Computed values

We ran r²SCAN on a single O vacancy near where HfO₂ meets the Ga-terminated (001) face of GaAs (5.7 Å into the amorphous HfO2 from interface 2, the lower cation-terminated (001) face of GaAs against HfO2, at a site bonded to 3 Hf, Fermi level at the VBM of GaAs, against O2 molecules) (remark: one site in one model; includes a wider rearrangement of the stack; the defect moves or rebonds away from this site; a lower structure may be missing; not checked against measurements) and found that its formation energy for a defect charge of +2 is 2.20 eV.
When HfCp2(NH)Cl2 adsorbed on Hf/N-terminated HfN(100) is calculated with rev-vdW-DF2 (remark: this method missed its lab check), the ΔEf (vs. Hf(s), CH₄(g), HCl(g), NH₃(g), H₂(g)) is 3.48 eV.
We ran r2SCAN+rVV10//rev-vdW-DF2 on CH₃CH₂O on Ru(0001) with 5.9 preadsorbed CH₃ per nm² (1.02 nm² surface supercell) (remark: the same calculation in rev-vdW-DF2 missed its lab check on clean surfaces) and found that its formation energy E_f with respect to gaseous CH₄, H₂O and H₂ is 1.18 eV and its ΔE_ads relative to the clean surface (positive = weaker adsorption) is 0.46 eV.
We ran HISS on an interstitial H defect in the near-interface region of an amorphous HfO₂/monolayer WS₂ stack (5.6 Å into the amorphous HfO2 from interface 2, bonded to 1 O at charge +1, bonded to 3 Hf at charge -1, Fermi level at the VBM of monolayer WS2, against H2 molecules) (remark: one site in one model; its depth differs with its charge; not checked against measurements) and found that its formation energy for a defect charge of +1 is -2.29 eV.
We ran optB88-vdW//rev-vdW-DF2 on Cu(cyclo[CCHCHCHCH]) adsorbed at the (111) face of Cu (remark: the same calculation in rev-vdW-DF2 missed its lab check; an adsorbate's ring lies on the surface, and has nearly left its metal) and found that its formation energy E_f with respect to solid copper and gaseous CH₄ and H₂ is 6.74 eV.
We ran RPBE//rev-vdW-DF2 on Ti(NH2)Cp2 adsorbed on N/Ti-terminated TiN(100) (remark: the same calculation in rev-vdW-DF2 missed its lab check) and found that its formation energy (reference phases: Ti(s), CH₄(g), NH₃(g), H₂(g)) is 11.78 eV.
We ran r2SCAN+rVV10//rev-vdW-DF2 on Ru(C₂H₅)F₄ on Al/Ru-terminated RuAl(110) (remark: the same calculation in rev-vdW-DF2 missed its lab check; some starts fell apart, so it may be short-lived; the slab's lower magnetic state isn't used) and found that its formation energy (reference phases: Ru(s), CH₄(g), HF(g), H₂(g)) is -0.35 eV.
When HCO adsorbed on Mo(321) already carrying 10.8 F adatoms per square nanometre (1.11 nm² surface supercell) is calculated with rev-vdW-DF2 (remark: this method missed its lab check on clean surfaces; the layer rearranges into a higher form than its reference, and a lower one may exist), the formation energy E_f with respect to gaseous CH₄, H₂O and H₂ is 1.34 eV and the ΔE_ads relative to the clean surface (positive = weaker adsorption) is 1.16 eV.
When SiHI₂ on iPr-dad-precovered Ni/Si-terminated NiSi(111) (0.6 iPr-dad/nm²) (1.54 nm² cell, iPr-dad: 1,4-diisopropyl-1,4-diazabutadiene) is calculated with RPBE//rev-vdW-DF2 (remark: the same calculation in rev-vdW-DF2 missed its lab check on clean surfaces), the formation energy E_f with respect to gaseous HI, SiH₄ and H₂ is -1.72 eV.
We ran optB88-vdW//rev-vdW-DF2 on Zr(CH3)Cp2 adsorbed on Al-terminated D023-ZrAl3(110) (remark: the same calculation in rev-vdW-DF2 missed its lab check) and found that its formation energy E_f with respect to solid zirconium and gaseous CH₄ and H₂ is 8.88 eV.
When cyclic CCH₂CH₂CHCCHCH₂CH adsorbed on the Pt(111) surface is calculated with r2SCAN+rVV10//rev-vdW-DF2 (remark: the same calculation in rev-vdW-DF2 missed its lab check), the formation energy ΔEf with respect to gaseous CH₄ and H₂ is 7.43 eV.
We ran HISS on hydrogen interstitial close to the amorphous HfO₂/amorphous In₂O₃ interface (amorphous In₂O₃ layer, 0.6 Å away from interface 1, bonded to 1 oxygen when the charge is +1, and to 2 hafnium and 1 indium when it is -1, Fermi level at the top of the valence band of amorphous In₂O₃, with respect to H₂ molecules) (remark: one site in one model; not checked against measurements) and found that its formation energy for a defect charge of 0 is 2.53 eV and its formation energy for a defect charge of -1 is 3.84 eV.
When Al(CH₃)₂ adsorbed on Al-terminated θ-CuAl₂(001) precovered with 2.2 dimethylaminopropoxide groups per square nanometre (1.83 nm² cell, dmap: 1-dimethylamino-2-propoxide) is calculated with optB88-vdW//rev-vdW-DF2 (remark: the same calculation in rev-vdW-DF2 missed its lab check on clean surfaces; the surface itself rearranges), the formation energy E_f with respect to solid aluminum and gaseous CH₄ and H₂ is 0.57 eV.
When oxygen interstitial close to the amorphous HfO₂/amorphous InGaZnO₄ interface (1.1 Å into the amorphous HfO2 from interface 2, bonded to 1 Hf + 1 O + 1 Zn at charge +2, bonded to 3 Hf at charge -2, Fermi level at the VBM of amorphous InGaZnO4, against O2 molecules) is calculated with HISS (remark: one site in one model; its depth differs with its charge; not checked against measurements), the formation energy for a defect charge of +2 is -2.34 eV and the formation energy for a defect charge of +1 is -0.36 eV.
We ran r²SCAN on self-trapped holes (a peroxide at charge +2) in amorphous In-Ga-Zn oxide (In:Ga:Zn = 5:1:3) (on atoms within a few Å of an O site at the top of the valence band, originally bonded to Zn at 1.89 Å, In at 2.07 Å, In at 2.24 Å, In at 2.24 Å, Fermi level at the conduction band minimum, against the perfect film) (remark: a learned potential made the glass; not checked against measurements, and a related check on crystals missed; one site in one model; the holes would rather be in the valence band) and found that its energy of formation for charge state +2 is 2.11 eV.
When Pt(CO) adsorbed on Si-terminated PtSi(011) (axes b < a < c) precovered with 5.1 Cl per nm² (1.58 nm² surface supercell) is calculated with rev-vdW-DF2 (remark: this method missed its lab check on clean surfaces; the surface itself rearranges), the formation energy (reference phases: Pt(s), CH₄(g), H₂O(g), H₂(g)) is 1.85 eV and the ΔE_ads relative to the clean surface (positive = weaker adsorption) is 0.65 eV.
We ran HSE on H_i defect in amorphous In-Y oxide, cation ratio In:Y = 5:1 (mean over 4 sites with 2 In around the hydroxyl's O, Fermi level at the conduction band minimum, against ½H2) (remark: a learned potential made the glass; not checked against measurements) and found that its energy of formation for charge state +1 is -0.74 eV.
When an interstitial H defect in the near-interface region of an amorphous Al₂O₃/monolayer WSe₂ stack (0.4 Å into the monolayer WSe2 from interface 2, bonded to 1 O at charge +1, bonded to 1 Al at charge -1, Fermi level at the VBM of monolayer WSe2, against H2 molecules) is calculated with HSE06+D3(BJ) (remark: one site in one model; its depth differs with its charge; not checked against measurements), the formation energy for a defect charge of +1 is -0.63 eV.
When the Si-terminated HfSi(210) slab with Hf(CH₂) adsorbed (bulk axes b < c < a) is calculated with rev-vdW-DF2 (remark: this method missed its lab check), the formation energy E_f with respect to solid hafnium and gaseous CH₄ and H₂ is 1.65 eV.
We ran HISS on a Si vacancy near the interface of Al2O3 on 4H-SiC(0001) (3.3 Å into the 4H-SiC from interface 1, the Si face, (0001), of 4H-SiC against Al2O3, at a site bonded to 4 C, Fermi level at the VBM of 4H-SiC, against Si) (remark: one site in one model; not checked against measurements) and found that its formation energy for a defect charge of -1 is 10.00 eV, its formation energy for a defect charge of -2 is 12.73 eV, its formation energy for a defect charge of -3 is 15.85 eV and its formation energy for a defect charge of -4 is 19.61 eV.
We ran r²SCAN on interstitial H near the interface of HfO2/SiO2 on Si0.5Ge0.5(001) strained to Si (1.3 Å into the amorphous SiO2 from interface 1, the upper (001) face of Si0.5Ge0.5 against SiO2, bonded to 1 Si at charge +1, bonded to 1 Si at charge -1, Fermi level at the VBM of Si0.5Ge0.5, against H2 molecules) (remark: one site in one model; not checked against measurements) and found that its formation energy for a defect charge of -1 is 0.51 eV.
We ran r²SCAN on a V_O defect in the vicinity of the interface between a-Al₂O₃ and the (112̄0) surface of ZnO (4.2 Å from interface 2 on the amorphous Al₂O₃ side, site bound to 3 Al, Fermi energy at the ZnO valence band edge, chemical potential from molecular O₂) (remark: one site in one model; not checked against measurements) and found that its formation energy for a defect charge of +1 is 5.18 eV and its formation energy for a defect charge of 0 is 6.95 eV.
When Ge on Si's site near the interface of pseudomorphic Si0.75Ge0.25 on Si(001) (0.7 Å into the Si from interface 1, at a site bonded to 4 Si, Fermi level at the VBM of Si0.75Ge0.25, against Ge and Si) is calculated with HISS (remark: one site in one model; not checked against measurements), the formation energy for a defect charge of 0 is 0.01 eV.
We ran r2SCAN+rVV10//rev-vdW-DF2 on CH₂CH₂OH adsorbed on the MeCp-precovered Ir(111) surface (1.9 MeCp/nm²) (1.61 nm² surface supercell) (remark: the same calculation in rev-vdW-DF2 missed its lab check on clean surfaces) and found that its formation energy E_f with respect to gaseous CH₄, H₂O and H₂ is 1.35 eV.